First-principles data

We ran transition-state theory on rev-vdW-DF2//r2SCAN+rVV10 on tricarbonyl(trimethylenemethane)ruthenium adsorbed on a full inhibitor layer of octylphosphonic acid (bound by OctPO3H2 → PC8H18O3* + ½ H2; 5.7 per nm²), less one molecule per cell, on bare Ru(0001) surface (1.57 nm² cell) (remark: not checked against measurements; the reference layer relaxed to a lower form; with estimated vibrations) and found that its log10 of the rate constant of molecular desorption in s⁻¹ (150 °C) is 12.3.